{"compound": "monoclinic Ag₂Pt₃Ba₈", "space_group": "C2/m, no. 12", "method": "r2SCAN", "V/N [Å^3/atom]": 44}
{"compound": "CdRhPuO6", "space_group": "P-31c", "method": "r2SCAN", "V/N [Å^3/atom]": 13}
{"compound": "monoclinic V₃LaSr₃O₁₂", "space_group": "Cm, no. 8", "method": "r2SCAN", "V/N [Å^3/atom]": 14}
{"compound": "hexagonal GaTi₆P₂", "space_group": "P6̄2m, no. 189", "method": "r2SCAN", "V/N [Å^3/atom]": 15}
{"compound": "inverse Heusler NiMn₂Ge", "method": "r2SCAN", "V/N [Å^3/atom]": 13}
{"compound": "rhombohedral CaBaPCl", "space_group": "R3m, no. 160", "method": "r²SCAN+rVV10", "V/N [Å^3/atom]": 30}
{"compound": "triclinic C₁₀H₈N₂O₂S₂Sn", "space_group": "P1̄, no. 2", "method": "r²SCAN+rVV10", "V/N [Å^3/atom]": 12}
{"compound": "rhombohedral ThAg₃Br₈", "space_group": "R3̄m, no. 166", "method": "r²SCAN+rVV10", "V/N [Å^3/atom]": 30}
{"compound": "monoclinic C₇H₁₂O₆", "space_group": "P2₁, no. 4", "method": "r²SCAN+rVV10", "V/N [Å^3/atom]": 8}
{"compound": "rhombohedral ZrScP₂", "space_group": "R3̄m, no. 166", "method": "r2SCAN", "V/N [Å^3/atom]": 19}
{"compound": "C15H20Cl2NRh", "space_group": "P21/m", "method": "r²SCAN+rVV10", "V/N [Å^3/atom]": 9}
{"compound": "Ti4Ta2Sn3C3", "space_group": "C2/c", "method": "r2SCAN", "V/N [Å^3/atom]": 15}
{"compound": "Y2MgRh4Si3", "space_group": "P-4m2", "method": "r2SCAN", "V/N [Å^3/atom]": 17}
{"compound": "tetragonal Rh₆MnMo", "space_group": "P4/mmm, no. 123", "method": "r2SCAN", "V/N [Å^3/atom]": 14}
{"compound": "orthorhombic CoAgFr₂F₆", "space_group": "Immm, no. 71", "method": "r²SCAN+U", "V/N [Å^3/atom]": 18}
{"compound": "trigonal Mn₂EuP₂", "space_group": "P3̄m1, no. 164", "method": "r2SCAN", "V/N [Å^3/atom]": 20}
{"compound": "Ba2ZnGe", "space_group": "P21/m", "method": "r2SCAN", "V/N [Å^3/atom]": 35}
{"compound": "monoclinic Li₃MgCO₇P", "space_group": "P2₁, no. 4", "method": "r2SCAN", "V/N [Å^3/atom]": 10}
{"compound": "orthorhombic Ga₉Ni₂Y₃", "space_group": "Immm, no. 71", "method": "r2SCAN", "V/N [Å^3/atom]": 17}
{"compound": "trigonal NpSrKCl₆", "space_group": "P3̄1c, no. 163", "method": "r²SCAN+U", "V/N [Å^3/atom]": 34}
{"compound": "rhombohedral LaAgLi₂Cl₆", "space_group": "R3, no. 146", "method": "r2SCAN", "V/N [Å^3/atom]": 24}
{"compound": "cubic SnMgCs₂Br₆", "space_group": "Fm3̄m, no. 225", "method": "r²SCAN+rVV10", "V/N [Å^3/atom]": 34}
{"compound": "Rb2NaCmBr6", "space_group": "Fm-3m", "method": "r²SCAN+rVV10", "V/N [Å^3/atom]": 36}
{"compound": "monoclinic ScRbP₂S₇", "space_group": "C2, no. 5", "method": "r²SCAN+rVV10", "V/N [Å^3/atom]": 25}
{"compound": "trigonal Al₆Cu₃Fe", "space_group": "P3m1, no. 156", "method": "r2SCAN", "V/N [Å^3/atom]": 14}
{"compound": "rhombohedral KRhSe₂O₈", "space_group": "R3̄, no. 148", "method": "r2SCAN", "V/N [Å^3/atom]": 14}
{"compound": "monoclinic CoKCsI₄", "space_group": "P2₁/m, no. 11", "method": "r²SCAN+U+rVV10", "V/N [Å^3/atom]": 42}
{"compound": "orthorhombic Ni₅Sb", "space_group": "Cmme, no. 67", "method": "r2SCAN", "V/N [Å^3/atom]": 12}
{"compound": "KCd2IO6", "space_group": "R3", "method": "r2SCAN", "V/N [Å^3/atom]": 14}
{"compound": "orthorhombic Y₄N₃F", "space_group": "Cmmm, no. 65", "method": "r2SCAN", "V/N [Å^3/atom]": 15}
{"compound": "orthorhombic IrY₃Se₂", "space_group": "Fddd, no. 70", "method": "r2SCAN", "V/N [Å^3/atom]": 24}
{"compound": "tetragonal Cu₉Ni₂La", "space_group": "I4₁/amd, no. 141", "method": "r2SCAN", "V/N [Å^3/atom]": 13}